Calculated properties

* monoclinic CrMn6SbO12 (space group C2/m): PBE+U formation energy per atom -1.91 eV atom⁻¹